First-principles data

| crystal | symmetry | case | functional | remark | E<sub>f</sub> [eV] |
|---|---|---|---|---|---|
| BaAgAs | P6<sub>3</sub>/mmc, No. 194 | V<sub>Ba</sub><sup>×</sup>, 24-atom cell, from the pure elements | PBEsol | - | 4.12 |
| dhcp Al | P63/mmc | neutral Al interstitial, 48-atom cell, from the pure elements | LDA | doubtful: it includes the strain energy of another functional's geometry | 2.01 |
| TaMoS<sub>4</sub> | P-6m2, No. 187 | Cu<sub>i</sub><sup>×</sup>, 24-atom cell, from the pure elements | rev-vdW-DF2 | - | 0.20 |
| InGaNAs | P3m1, No. 156 | V<sub>As</sub><sup>×</sup>, 36-atom cell, from the pure elements | LDA | doubtful: it includes the strain energy of another functional's geometry | 2.19 |
| WMoSe2Te2 | P-6m2 | neutral H interstitial, 24-atom cell, from the pure elements | rev-vdW-DF2 | - | 0.46 |
| WMoS4 | P-6m2 | neutral S vacancy (next to 3 Mo), 24-atom cell, from the pure elements | PBE+D3(BJ) | - | 3.33 |
| MgCd<sub>3</sub>Zn<sub>2</sub>Te<sub>6</sub> | P3m1, No. 156 | V<sub>Te</sub><sup>×</sup> (site 6 of 6), 36-atom cell, from the pure elements | PBE+D3 | doubtful: it includes the strain energy of another functional's geometry | 2.52 |
| zabuyelite (Li2CO3) | C2/c | neutral O vacancy (3-fold site), 36-atom cell, from the pure elements | r2SCAN | doubtful: it includes the strain energy of another functional's geometry | 5.14 |
| KNaTiO<sub>3</sub> | C2/c, No. 15 | V<sub>Na</sub><sup>×</sup>, 36-atom cell, from the pure elements | SevenNet-l3i5 (machine-learned potential) | - | 3.17 |
| monoclinic tungsten diphosphide | - | V<sub>W</sub><sup>×</sup>, 36-atom cell, P-rich | PET-OMat-S (machine-learned potential) | - | 1.32 |
| GeSi<sub>2</sub>N<sub>4</sub> | Cc, No. 9 | V<sub>Ge</sub><sup>×</sup>, 28-atom cell, from the pure elements | LDA | doubtful: it includes the strain energy of another functional's geometry | 9.11 |
| PbTiO<sub>3</sub> (lead(II) titanate) | P4mm, No. 99 | V<sub>Pb</sub><sup>×</sup>, 30-atom cell, from the pure elements | LDA | - | 4.35 |